With DFT (r2SCAN), we obtain for Br on the Te site in a sheet of MoSTe (1 in 12) (remark: doubtful) a net spin moment of the cell of 0.500 μB and a largest spin moment on one atom of 0.123 μB.